Relaxed structures from a DFT study of the etch step (*Ge)(*Si)(*SiH)Ge(OH) + H2O(g) + H2O(g) → (*Si)(*SiH)Ge(OH)2 + *GeH + H2O(g) (H2O breaking the Ge-Ge back bond, with a second H2O as the proton's relay) on Si0.5Ge0.5(100)-(2×1), with one H on each dimer atom

They can include metastable forms, forms that only their symmetry keeps from distorting, and reference structures, such as a clean host or a free molecule. Many lattices were held, and may come from another functional. Learned potentials proposed many of the starting structures, and made any amorphous part.

A slab (28 Ge, 24 H, 1 O and 28 Si atoms), relaxed in r2SCAN+rVV10 with the first 32 atoms held:
81
Lattice="11.0667 0 0 0 11.0667 0 0 0 27.5" pbc="T T F"
H 3.598 0.842 6.015
H 9.121 0.841 6.005
H 4.704 1.916 6.021
H 10.257 1.954 6.036
H 0.807 3.582 6.037
H 6.372 3.599 6.017
H 1.93 4.685 6.029
H 7.483 4.721 6.046
H 9.133 6.326 6.044
H 3.584 6.371 6
H 4.724 7.489 6.036
H 10.237 7.505 6.044
H 0.831 9.102 6.049
H 6.342 9.119 6.042
H 1.928 10.234 6.017
H 7.467 10.225 6.018
Ge 2.767 0 6.959
Ge 8.3 0 6.959
Si 0 2.767 6.959
Ge 5.533 2.767 6.959
Ge 2.767 5.533 6.959
Si 8.3 5.533 6.959
Si 0 8.3 6.959
Si 5.533 8.3 6.959
Si 1.383 1.383 8.343
Ge 6.917 1.383 8.343
Si 4.15 4.15 8.343
Ge 9.683 4.15 8.343
Si 1.383 6.917 8.343
Si 6.917 6.917 8.343
Ge 4.15 9.683 8.343
Ge 9.683 9.683 8.343
Si 2.723 2.806 9.671
Si 0.054 5.512 9.704
Ge 5.533 5.534 9.726
Ge 2.754 8.279 9.746
Si 8.259 8.3 9.688
Si 5.548 11.046 9.718
Ge 11.065 0.046 9.765
Ge 8.333 2.741 9.791
Ge 4.115 1.385 10.99
Ge 9.668 6.9 10.993
Si 1.366 4.12 11.131
Si 6.934 4.164 11.068
Si 1.399 9.704 11.064
Si 9.715 1.398 11.238
Ge 4.161 6.918 11.23
Ge 6.907 9.663 11.17
Ge 5.533 2.776 12.375
Si 8.277 5.545 12.365
Ge 11.056 8.329 12.377
Si 2.766 11.057 12.368
Si 0.038 2.763 12.583
Ge 2.727 5.48 12.614
Si 5.544 8.302 12.648
Ge 8.336 11.058 12.643
Si 1.453 1.288 13.832
Si 4.103 9.782 13.837
Ge 6.825 1.436 13.944
Ge 9.629 4.234 13.858
Si 6.987 6.835 13.854
Ge 1.289 6.967 13.932
Si 9.775 9.613 13.926
Ge 4.221 4.074 13.962
Si 4.996 0.452 15.134
Si 6.06 5.082 15.129
Si 10.522 6.048 15.14
Ge 8.797 7.782 15.132
Ge 2.274 8.881 15.097
Si 0.495 10.602 15.08
Ge 3.255 2.172 15.164
Ge 7.772 3.324 15.172
H 5.352 0.034 16.519
H 5.719 5.495 16.521
H 10.864 5.651 16.538
H 0.176 10.992 16.486
H 2.821 2.517 16.606
H 8.186 2.98 16.621
H 8.37 8.15 16.571
O 2.885 8.539 16.762
H 2.183 8.204 17.331

A slab (28 Ge, 28 H, 3 O and 28 Si atoms), relaxed in r2SCAN+rVV10 with the first 32 atoms held:
87
Lattice="11.0667 0 0 0 11.0667 0 0 0 27.5" pbc="T T F"
H 3.598 0.842 6.015
H 9.121 0.841 6.005
H 4.704 1.916 6.021
H 10.257 1.954 6.036
H 0.807 3.582 6.037
H 6.372 3.599 6.017
H 1.93 4.685 6.029
H 7.483 4.721 6.046
H 9.133 6.326 6.044
H 3.584 6.371 6
H 4.724 7.489 6.036
H 10.237 7.505 6.044
H 0.831 9.102 6.049
H 6.342 9.119 6.042
H 1.928 10.234 6.017
H 7.467 10.225 6.018
Ge 2.767 0 6.959
Ge 8.3 0 6.959
Si 0 2.767 6.959
Ge 5.533 2.767 6.959
Ge 2.767 5.533 6.959
Si 8.3 5.533 6.959
Si 0 8.3 6.959
Si 5.533 8.3 6.959
Si 1.383 1.383 8.343
Ge 6.917 1.383 8.343
Si 4.15 4.15 8.343
Ge 9.683 4.15 8.343
Si 1.383 6.917 8.343
Si 6.917 6.917 8.343
Ge 4.15 9.683 8.343
Ge 9.683 9.683 8.343
Si 2.722 2.81 9.671
Si 0.055 5.514 9.706
Ge 5.53 5.534 9.725
Ge 2.751 8.281 9.747
Si 8.263 8.298 9.687
Si 5.55 11.046 9.718
Ge 11.063 0.046 9.766
Ge 8.332 2.74 9.793
Ge 4.116 1.39 10.985
Ge 9.67 6.902 10.998
Si 1.369 4.127 11.135
Si 6.932 4.165 11.067
Si 1.39 9.699 11.068
Si 9.715 1.398 11.24
Ge 4.154 6.916 11.23
Ge 6.915 9.664 11.168
Ge 5.529 2.78 12.378
Si 8.276 5.544 12.363
Ge 11.056 8.323 12.397
Si 2.759 11.065 12.356
Si 0.036 2.77 12.58
Ge 2.724 5.485 12.632
Si 5.55 8.297 12.635
Ge 8.343 11.052 12.651
Si 1.446 1.29 13.825
Si 4.11 9.788 13.807
Ge 6.83 1.438 13.941
Ge 9.639 4.246 13.855
Si 6.995 6.842 13.854
Si 9.773 9.607 13.948
Ge 4.221 4.081 13.97
Ge 1.277 6.951 13.966
Ge 2.261 8.898 15.047
Si 4.986 0.46 15.113
Si 6.073 5.078 15.119
Si 0.492 10.616 15.093
Ge 3.245 2.178 15.155
Ge 7.786 3.323 15.163
Si 10.508 6.045 15.177
Ge 8.791 7.781 15.16
H 5.322 0.019 16.503
H 5.75 5.485 16.521
H 0.212 11.021 16.498
H 2.823 2.503 16.607
H 8.193 2.975 16.615
H 10.806 5.583 16.558
O 2.666 5.652 16.593
H 8.327 8.147 16.585
H 2.887 6.582 16.784
O 2.787 8.442 16.767
H 3.348 5.135 17.034
H 3.497 9.02 17.071
H 1.085 8.349 17.543
O 0.113 8.308 17.552
H 10.98 7.439 17.916

A slab (28 Ge, 28 H, 3 O and 28 Si atoms), relaxed in r2SCAN+rVV10 with the first 32 atoms held:
87
Lattice="11.0667 0 0 0 11.0667 0 0 0 27.5" pbc="T T F"
H 3.598 0.842 6.015
H 9.121 0.841 6.005
H 4.704 1.916 6.021
H 10.257 1.954 6.036
H 0.807 3.582 6.037
H 6.372 3.599 6.017
H 1.93 4.685 6.029
H 7.483 4.721 6.046
H 9.133 6.326 6.044
H 3.584 6.371 6
H 4.724 7.489 6.036
H 10.237 7.505 6.044
H 0.831 9.102 6.049
H 6.342 9.119 6.042
H 1.928 10.234 6.017
H 7.467 10.225 6.018
Ge 2.767 0 6.959
Ge 8.3 0 6.959
Si 0 2.767 6.959
Ge 5.533 2.767 6.959
Ge 2.767 5.533 6.959
Si 8.3 5.533 6.959
Si 0 8.3 6.959
Si 5.533 8.3 6.959
Si 1.383 1.383 8.343
Ge 6.917 1.383 8.343
Si 4.15 4.15 8.343
Ge 9.683 4.15 8.343
Si 1.383 6.917 8.343
Si 6.917 6.917 8.343
Ge 4.15 9.683 8.343
Ge 9.683 9.683 8.343
Si 2.734 2.776 9.664
Si 0.048 5.52 9.697
Ge 5.532 5.546 9.724
Ge 2.757 8.283 9.748
Si 8.241 8.306 9.699
Si 5.541 11.046 9.728
Ge 0.009 0.047 9.766
Ge 8.337 2.741 9.789
Ge 4.11 1.366 11.028
Ge 9.668 6.917 10.992
Si 1.362 4.092 11.076
Si 6.943 4.18 11.052
Si 1.418 9.716 11.075
Si 9.721 1.395 11.233
Ge 4.153 6.922 11.239
Ge 6.869 9.657 11.204
Ge 5.546 2.797 12.353
Si 8.278 5.562 12.361
Ge 0.007 8.342 12.368
Si 2.759 11.04 12.445
Ge 2.723 5.416 12.54
Si 0.034 2.79 12.562
Ge 8.344 11.051 12.629
Si 5.488 8.306 12.727
Si 1.448 1.351 13.838
Ge 1.254 6.853 13.811
Ge 6.869 1.473 13.896
Ge 4.239 4.106 13.938
Ge 9.645 4.266 13.852
Si 7 6.851 13.865
Si 9.787 9.608 13.917
Si 4.08 9.822 14.001
H 2.282 7.761 14.502
Si 5.081 0.539 15.132
Ge 3.296 2.223 15.144
Si 6.087 5.081 15.114
Ge 8.823 7.781 15.142
Si 0.338 10.795 15.13
Ge 7.804 3.334 15.152
Si 10.549 6.05 15.164
Ge 2.37 9.615 15.803
H 10.876 0.29 16.411
O 2.694 5.442 16.377
H 5.504 0.19 16.514
H 5.747 5.475 16.516
H 10.902 5.645 16.549
H 2.871 2.552 16.598
H 8.208 2.976 16.601
H 2.547 6.393 16.563
H 8.392 8.161 16.576
O 2.209 8.112 16.809
H 3.498 5.222 16.859
H 2.665 0.436 17.219
O 2.935 10.578 17.235
H 2.323 8.419 17.719

A slab (28 Ge, 28 H, 3 O and 28 Si atoms), relaxed in r2SCAN+rVV10 with the first 32 atoms held:
87
Lattice="11.0667 0 0 0 11.0667 0 0 0 27.5" pbc="T T F"
H 3.598 0.842 6.015
H 9.121 0.841 6.005
H 4.704 1.916 6.021
H 10.257 1.954 6.036
H 0.807 3.582 6.037
H 6.372 3.599 6.017
H 1.93 4.685 6.029
H 7.483 4.721 6.046
H 9.133 6.326 6.044
H 3.584 6.371 6
H 4.724 7.489 6.036
H 10.237 7.505 6.044
H 0.831 9.102 6.049
H 6.342 9.119 6.042
H 1.928 10.234 6.017
H 7.467 10.225 6.018
Ge 2.767 0 6.959
Ge 8.3 0 6.959
Si 0 2.767 6.959
Ge 5.533 2.767 6.959
Ge 2.767 5.533 6.959
Si 8.3 5.533 6.959
Si 0 8.3 6.959
Si 5.533 8.3 6.959
Si 1.383 1.383 8.343
Ge 6.917 1.383 8.343
Si 4.15 4.15 8.343
Ge 9.683 4.15 8.343
Si 1.383 6.917 8.343
Si 6.917 6.917 8.343
Ge 4.15 9.683 8.343
Ge 9.683 9.683 8.343
Si 2.724 2.809 9.671
Si 0.055 5.514 9.704
Ge 5.533 5.534 9.727
Ge 2.754 8.279 9.749
Si 8.258 8.298 9.687
Si 5.547 11.044 9.717
Ge -0.001 0.044 9.765
Ge 8.332 2.742 9.791
Ge 4.113 1.383 10.987
Ge 9.667 6.9 10.993
Si 1.376 4.133 11.132
Si 6.935 4.166 11.07
Si 1.397 9.703 11.07
Si 9.715 1.398 11.233
Ge 4.164 6.922 11.235
Ge 6.897 9.651 11.168
Ge 5.529 2.775 12.371
Si 8.275 5.55 12.369
Ge 11.057 8.32 12.382
Si 2.768 11.056 12.371
Si 0.044 2.775 12.565
Ge 2.735 5.493 12.633
Ge 8.328 11.046 12.623
Si 5.537 8.298 12.669
Si 1.449 1.305 13.814
Ge 9.647 4.237 13.844
Ge 6.823 1.416 13.924
Si 6.986 6.829 13.875
Si 9.761 9.612 13.912
Si 4.085 9.776 13.858
Ge 4.234 4.08 13.97
Ge 1.29 6.974 13.958
Si 4.989 0.457 15.127
Ge 7.812 3.278 15.14
Si 6.114 5.028 15.122
Ge 8.802 7.779 15.136
Ge 2.2 8.933 15.101
Si 0.453 10.647 15.061
Ge 3.252 2.181 15.154
Si 10.526 6.042 15.153
H 5.347 0.06 16.521
H 0.137 11.038 16.465
H 2.818 2.521 16.604
H 8.219 2.937 16.593
H 5.843 5.35 16.551
H 10.855 5.637 16.551
O 5.171 7.941 16.568
H 8.382 8.157 16.578
O 3.102 5.987 16.794
H 4.023 6.305 16.798
H 4.364 8.448 16.816
O 2.613 8.672 16.855
H 2.475 7.729 17.065
H 5.892 8.279 17.107
H 3.115 5.126 17.224

A slab (28 Ge, 28 H, 3 O and 28 Si atoms), relaxed in r2SCAN+rVV10 with the first 32 atoms held:
87
Lattice="11.0667 0 0 0 11.0667 0 0 0 27.5" pbc="T T F"
H 3.598 0.842 6.015
H 9.121 0.841 6.005
H 4.704 1.916 6.021
H 10.257 1.954 6.036
H 0.807 3.582 6.037
H 6.372 3.599 6.017
H 1.93 4.685 6.029
H 7.483 4.721 6.046
H 9.133 6.326 6.044
H 3.584 6.371 6
H 4.724 7.489 6.036
H 10.237 7.505 6.044
H 0.831 9.102 6.049
H 6.342 9.119 6.042
H 1.928 10.234 6.017
H 7.467 10.225 6.018
Ge 2.767 0 6.959
Ge 8.3 0 6.959
Si 0 2.767 6.959
Ge 5.533 2.767 6.959
Ge 2.767 5.533 6.959
Si 8.3 5.533 6.959
Si 0 8.3 6.959
Si 5.533 8.3 6.959
Si 1.383 1.383 8.343
Ge 6.917 1.383 8.343
Si 4.15 4.15 8.343
Ge 9.683 4.15 8.343
Si 1.383 6.917 8.343
Si 6.917 6.917 8.343
Ge 4.15 9.683 8.343
Ge 9.683 9.683 8.343
Si 2.722 2.809 9.67
Si 0.054 5.513 9.705
Ge 5.53 5.535 9.724
Ge 2.754 8.28 9.748
Si 8.262 8.299 9.689
Si 5.55 11.046 9.719
Ge 11.066 0.043 9.766
Ge 8.333 2.74 9.792
Ge 4.113 1.387 10.987
Ge 9.671 6.901 10.997
Si 1.367 4.122 11.132
Si 6.932 4.167 11.064
Si 1.396 9.699 11.071
Si 9.716 1.395 11.238
Ge 4.161 6.92 11.232
Ge 6.911 9.664 11.171
Ge 5.536 2.773 12.372
Si 8.274 5.546 12.36
Ge 11.06 8.319 12.393
Si 2.765 11.06 12.365
Si 0.037 2.763 12.579
Ge 2.724 5.486 12.619
Si 5.549 8.303 12.647
Ge 8.342 11.053 12.65
Si 1.449 1.288 13.83
Ge 9.63 4.237 13.844
Si 4.107 9.788 13.828
Ge 6.827 1.436 13.945
Si 6.996 6.839 13.858
Si 9.779 9.604 13.941
Ge 4.226 4.078 13.957
Ge 1.294 6.963 13.962
Si 4.997 0.454 15.133
Si 6.07 5.08 15.125
Ge 2.284 8.9 15.101
Si 0.497 10.605 15.09
Ge 3.253 2.174 15.158
Ge 7.782 3.322 15.168
Si 10.52 6.029 15.153
Ge 8.804 7.772 15.153
H 5.348 0.035 16.518
H 5.724 5.49 16.519
H 10.83 5.564 16.531
H 0.187 11.003 16.494
H 2.82 2.527 16.603
H 8.195 2.984 16.618
H 8.365 8.14 16.587
H 2.838 5.165 16.842
O 2.893 8.564 16.768
H 3.064 6.685 17.082
H 2.122 8.492 17.372
O 2.685 5.874 17.475
H 1.173 6.811 18.022
O 0.699 7.662 18.121
H 0.492 7.742 19.056

A slab (28 Ge, 28 H, 3 O and 28 Si atoms), relaxed in r2SCAN+rVV10 with the first 32 atoms held:
87
Lattice="11.0667 0 0 0 11.0667 0 0 0 27.5" pbc="T T F"
H 3.598 0.842 6.015
H 9.121 0.841 6.005
H 4.704 1.916 6.021
H 10.257 1.954 6.036
H 0.807 3.582 6.037
H 6.372 3.599 6.017
H 1.93 4.685 6.029
H 7.483 4.721 6.046
H 9.133 6.326 6.044
H 3.584 6.371 6
H 4.724 7.489 6.036
H 10.237 7.505 6.044
H 0.831 9.102 6.049
H 6.342 9.119 6.042
H 1.928 10.234 6.017
H 7.467 10.225 6.018
Ge 2.767 0 6.959
Ge 8.3 0 6.959
Si 0 2.767 6.959
Ge 5.533 2.767 6.959
Ge 2.767 5.533 6.959
Si 8.3 5.533 6.959
Si 0 8.3 6.959
Si 5.533 8.3 6.959
Si 1.383 1.383 8.343
Ge 6.917 1.383 8.343
Si 4.15 4.15 8.343
Ge 9.683 4.15 8.343
Si 1.383 6.917 8.343
Si 6.917 6.917 8.343
Ge 4.15 9.683 8.343
Ge 9.683 9.683 8.343
Si 2.725 2.807 9.671
Si 0.056 5.514 9.703
Ge 5.533 5.534 9.727
Ge 2.754 8.28 9.749
Si 8.258 8.298 9.687
Si 5.548 11.044 9.717
Ge -0.001 0.045 9.765
Ge 8.33 2.743 9.792
Ge 4.116 1.384 10.989
Ge 9.666 6.896 10.991
Si 1.378 4.133 11.131
Si 6.934 4.166 11.073
Si 1.398 9.704 11.07
Si 9.714 1.398 11.233
Ge 4.164 6.922 11.234
Ge 6.895 9.65 11.169
Ge 5.526 2.778 12.376
Si 8.272 5.553 12.372
Ge 11.055 8.321 12.377
Si 2.773 11.053 12.373
Si 0.042 2.777 12.563
Ge 2.739 5.49 12.632
Ge 8.325 11.047 12.624
Si 5.54 8.294 12.671
Si 1.456 1.314 13.808
Ge 9.645 4.238 13.843
Ge 6.824 1.421 13.928
Si 6.986 6.83 13.883
Si 9.745 9.599 13.908
Si 4.1 9.777 13.864
Ge 4.235 4.084 13.979
Ge 1.285 6.965 13.95
Si 0.442 10.65 15.03
Si 4.991 0.462 15.135
Ge 7.811 3.286 15.146
Si 6.109 5.033 15.133
Ge 2.193 8.943 15.063
Ge 3.251 2.183 15.159
Si 10.52 6.047 15.152
Ge 8.79 7.779 15.156
O 5.301 8.073 16.42
H 5.343 0.061 16.529
H 10.862 5.635 16.545
H 4.872 7.21 16.54
H 0.16 11.01 16.456
H 2.806 2.513 16.606
H 8.225 2.937 16.596
H 5.835 5.37 16.555
H 8.385 8.161 16.593
O 3.156 6.01 16.654
H 4.65 8.675 16.806
O 2.554 8.647 16.86
H 2.747 6.846 16.952
H 2.943 5.349 17.319
H 1.914 9.132 17.393

A slab (28 Ge, 28 H, 3 O and 28 Si atoms), relaxed in r2SCAN+rVV10 with the first 32 atoms held:
87
Lattice="11.0667 0 0 0 11.0667 0 0 0 27.5" pbc="T T F"
H 3.598 0.842 6.015
H 9.121 0.841 6.005
H 4.704 1.916 6.021
H 10.257 1.954 6.036
H 0.807 3.582 6.037
H 6.372 3.599 6.017
H 1.93 4.685 6.029
H 7.483 4.721 6.046
H 9.133 6.326 6.044
H 3.584 6.371 6
H 4.724 7.489 6.036
H 10.237 7.505 6.044
H 0.831 9.102 6.049
H 6.342 9.119 6.042
H 1.928 10.234 6.017
H 7.467 10.225 6.018
Ge 2.767 0 6.959
Ge 8.3 0 6.959
Si 0 2.767 6.959
Ge 5.533 2.767 6.959
Ge 2.767 5.533 6.959
Si 8.3 5.533 6.959
Si 0 8.3 6.959
Si 5.533 8.3 6.959
Si 1.383 1.383 8.343
Ge 6.917 1.383 8.343
Si 4.15 4.15 8.343
Ge 9.683 4.15 8.343
Si 1.383 6.917 8.343
Si 6.917 6.917 8.343
Ge 4.15 9.683 8.343
Ge 9.683 9.683 8.343
Si 2.724 2.806 9.674
Si 0.055 5.512 9.705
Ge 5.532 5.535 9.725
Ge 2.753 8.281 9.747
Si 8.259 8.3 9.688
Si 5.549 11.046 9.719
Ge 0 0.045 9.765
Ge 8.334 2.74 9.791
Ge 4.113 1.381 10.994
Ge 9.671 6.903 10.992
Si 1.371 4.126 11.134
Si 6.934 4.164 11.065
Si 1.396 9.702 11.068
Si 9.718 1.4 11.236
Ge 4.158 6.918 11.231
Ge 6.907 9.663 11.171
Ge 5.532 2.777 12.373
Si 8.279 5.545 12.359
Ge 11.061 8.322 12.384
Si 2.767 11.049 12.375
Si 0.042 2.767 12.58
Ge 2.723 5.49 12.627
Si 5.536 8.306 12.648
Ge 8.341 11.057 12.639
Si 1.45 1.287 13.831
Si 6.992 6.843 13.844
Ge 6.826 1.43 13.936
Ge 9.639 4.242 13.854
Si 9.781 9.617 13.924
Si 4.089 9.768 13.853
Ge 4.221 4.08 13.962
Ge 1.293 6.975 13.953
Si 5.003 0.44 15.125
Ge 3.268 2.163 15.146
Si 6.081 5.074 15.105
Si 10.521 6.054 15.148
Ge 8.795 7.789 15.129
Ge 2.255 8.878 15.149
Si 0.496 10.608 15.09
Ge 7.786 3.314 15.157
H 5.356 0.041 16.517
H 5.758 5.483 16.51
H 10.838 5.647 16.549
H 0.153 11.027 16.482
H 2.86 2.49 16.605
H 8.194 2.986 16.615
H 8.343 8.164 16.558
O 2.846 5.757 16.78
H 3.764 5.497 16.918
O 2.663 8.521 16.85
H 2.725 7.547 16.953
H 2.321 5.168 17.359
H 1.312 3.155 17.924
O 1.438 3.985 18.398
H 0.561 4.238 18.705

A slab (28 Ge, 26 H, 2 O and 28 Si atoms), relaxed in r2SCAN+rVV10 with the first 32 atoms held:
84
Lattice="11.0667 0 0 0 11.0667 0 0 0 27.5" pbc="T T F"
H 3.598 0.842 6.015
H 9.121 0.841 6.005
H 4.704 1.916 6.021
H 10.257 1.954 6.036
H 0.807 3.582 6.037
H 6.372 3.599 6.017
H 1.93 4.685 6.029
H 7.483 4.721 6.046
H 9.133 6.326 6.044
H 3.584 6.371 6
H 4.724 7.489 6.036
H 10.237 7.505 6.044
H 0.831 9.102 6.049
H 6.342 9.119 6.042
H 1.928 10.234 6.017
H 7.467 10.225 6.018
Ge 2.767 0 6.959
Ge 8.3 0 6.959
Si 0 2.767 6.959
Ge 5.533 2.767 6.959
Ge 2.767 5.533 6.959
Si 8.3 5.533 6.959
Si 0 8.3 6.959
Si 5.533 8.3 6.959
Si 1.383 1.383 8.343
Ge 6.917 1.383 8.343
Si 4.15 4.15 8.343
Ge 9.683 4.15 8.343
Si 1.383 6.917 8.343
Si 6.917 6.917 8.343
Ge 4.15 9.683 8.343
Ge 9.683 9.683 8.343
Si 2.734 2.776 9.662
Si 0.048 5.518 9.697
Ge 5.534 5.545 9.723
Ge 2.757 8.284 9.748
Si 8.243 8.306 9.699
Si 5.54 11.046 9.728
Ge 0.007 0.048 9.767
Ge 8.336 2.741 9.791
Ge 4.106 1.365 11.027
Ge 9.668 6.913 10.993
Si 1.355 4.082 11.073
Si 6.94 4.178 11.054
Si 1.424 9.725 11.075
Si 9.717 1.393 11.236
Ge 4.16 6.928 11.237
Ge 6.871 9.658 11.201
Ge 5.547 2.787 12.354
Si 8.274 5.561 12.363
Ge 11.064 8.36 12.36
Ge 2.731 5.405 12.519
Si 2.76 11.046 12.453
Si 0.037 2.775 12.569
Ge 8.337 11.052 12.634
Si 5.491 8.316 12.726
Ge 9.627 4.242 13.849
Ge 1.243 6.842 13.77
Si 1.448 1.345 13.861
Ge 6.851 1.461 13.912
Ge 4.228 4.084 13.931
Si 6.992 6.847 13.867
Si 9.785 9.613 13.924
Si 4.074 9.817 14.003
H 2.278 7.697 14.526
Si 6.062 5.086 15.116
Si 10.537 6.039 15.132
Ge 8.818 7.78 15.14
Si 0.337 10.781 15.148
Si 5.059 0.538 15.159
Ge 3.281 2.225 15.188
Ge 7.779 3.332 15.161
Ge 2.366 9.585 15.807
H 10.858 0.268 16.421
H 5.534 0.18 16.521
H 5.704 5.487 16.508
H 10.948 5.65 16.512
H 2.093 7.369 16.533
H 2.864 2.642 16.61
H 8.192 2.982 16.609
H 8.411 8.149 16.583
O 2.302 8.208 16.956
O 2.909 10.791 17.037
H 3.182 10.323 17.836

A slab (28 Ge, 26 H, 2 O and 28 Si atoms), relaxed in r2SCAN+rVV10 with the first 32 atoms held:
84
Lattice="11.0667 0 0 0 11.0667 0 0 0 27.5" pbc="T T F"
H 3.598 0.842 6.015
H 9.121 0.841 6.005
H 4.704 1.916 6.021
H 10.257 1.954 6.036
H 0.807 3.582 6.037
H 6.372 3.599 6.017
H 1.93 4.685 6.029
H 7.483 4.721 6.046
H 9.133 6.326 6.044
H 3.584 6.371 6
H 4.724 7.489 6.036
H 10.237 7.505 6.044
H 0.831 9.102 6.049
H 6.342 9.119 6.042
H 1.928 10.234 6.017
H 7.467 10.225 6.018
Ge 2.767 0 6.959
Ge 8.3 0 6.959
Si 0 2.767 6.959
Ge 5.533 2.767 6.959
Ge 2.767 5.533 6.959
Si 8.3 5.533 6.959
Si 0 8.3 6.959
Si 5.533 8.3 6.959
Si 1.383 1.383 8.343
Ge 6.917 1.383 8.343
Si 4.15 4.15 8.343
Ge 9.683 4.15 8.343
Si 1.383 6.917 8.343
Si 6.917 6.917 8.343
Ge 4.15 9.683 8.343
Ge 9.683 9.683 8.343
Si 2.735 2.775 9.663
Si 0.048 5.52 9.697
Ge 5.533 5.547 9.724
Ge 2.758 8.282 9.747
Si 8.241 8.306 9.699
Si 5.542 11.045 9.729
Ge 0.008 0.047 9.766
Ge 8.336 2.741 9.79
Ge 4.108 1.362 11.029
Ge 9.666 6.916 10.992
Si 1.357 4.084 11.072
Si 6.943 4.181 11.053
Si 1.419 9.717 11.072
Si 9.717 1.393 11.233
Ge 4.159 6.925 11.239
Ge 6.869 9.657 11.207
Ge 5.55 2.791 12.353
Si 8.276 5.564 12.364
Ge 0.003 8.347 12.363
Si 2.759 11.035 12.447
Ge 2.721 5.413 12.523
Si 0.03 2.785 12.562
Ge 8.345 11.049 12.636
Si 5.488 8.312 12.733
Si 1.443 1.344 13.836
Ge 1.266 6.862 13.794
Ge 6.872 1.477 13.907
Ge 4.242 4.107 13.927
Ge 9.644 4.267 13.853
Si 7.002 6.853 13.87
Si 9.795 9.611 13.925
Si 4.068 9.814 14.012
H 2.323 7.747 14.46
Si 5.076 0.537 15.129
Ge 3.288 2.223 15.136
Si 6.075 5.093 15.124
Ge 8.832 7.78 15.146
Si 0.354 10.787 15.141
Ge 7.797 3.347 15.161
Si 10.568 6.053 15.153
Ge 2.368 9.572 15.832
H 10.873 0.293 16.407
H 5.479 0.199 16.521
H 5.713 5.488 16.515
H 10.941 5.633 16.53
H 2.86 2.563 16.589
H 8.2 2.984 16.609
H 8.411 8.156 16.584
O 2.165 8.028 16.726
H 2.843 0.371 17.233
O 2.933 10.48 17.293
H 2.321 8.251 17.654
